Computed values

r²SCAN predicts that TaNb2Mo3 (010) [Amm2, No. 38] (film 6.4 angstroms in thickness) has an electronic DOS in a window of about ±0.2 eV centered on the Fermi energy of 1.219 states/eV per atom.